Simulation summary

[r2SCAN+D3(BJ)] TiSnPtSe6 [P3m1]: length of lattice vector a = 3.706 Å, unit cell dimension c = 17.59 Å, ρ = 6.630 g/cm^3, average nearest-neighbour interatomic distance = 2.591 Å
[DFT-r2SCAN] SrPdCu4 [P-6m2]: length of lattice vector a = 5.234 Å, unit cell dimension c = 4.112 Å, ρ = 7.628 g/cm^3, average nearest-neighbour interatomic distance = 2.618 Å, min. Pd–1NN distance = 2.577 Å, longest Pd bond length in the first coordination shell = 2.577 Å